Calculated properties

Formula, Space group, measured, Method, Result
AgIn2AlSb2Te2, P-4m2, -, r2SCAN+rVV10, calculated minimum vertical gap between the valence and conduction bands 0.47 eV
zirconium(IV) nitride (Zr3N4), R-3m, "Zr3N4 (cubic Th3P4 type, I-43d): band gap = 1.6 eV (direct; spectroscopy combined with theory, soft X-ray spectroscopy)", DFT (PBEsol), calculated minimum vertical gap between the valence and conduction bands 1.03 eV
Cs2TlBiO3, P213, -, hybrid DFT (HSE06), calculated minimum vertical gap between the valence and conduction bands 2.71 eV; calculated Eg (with SOC) 2.12 eV; crystal density 6.15 g/cm3; signed distance to the hull of all other phases (positive above) -31 meV/atom
CuAu-type InGaP2, -, "Ga0.5In0.5P (alloy, F-43m): band gap = 1.9 eV (298 K, direct, random alloy (disordered Ga/In))", hybrid DFT (HSE06), calculated minimum vertical gap between the valence and conduction bands 1.82 eV
Li10ZnGeSi4Te4Se12, C2, -, hybrid DFT (HSE06), calculated minimum vertical gap between the valence and conduction bands 2.55 eV; calculated Eg (with SOC) 2.32 eV
Nb2MoO6(SO4)2, P-1, -, hybrid DFT (HSE06), calculated minimum vertical gap between the valence and conduction bands 3.35 eV; calculated Eg (with SOC) 3.33 eV
RaBa23Bi15O61(NO3), R3m, -, hybrid DFT (HSE06), calculated minimum vertical gap between the valence and conduction bands 1.57 eV
Gd3O(CO3)3(OH), P31c, -, hybrid DFT (HSE06), calculated minimum vertical gap between the valence and conduction bands 6.31 eV; crystal density 5.57 g/cm3; signed distance to the hull of all other phases (positive above) 62 meV/atom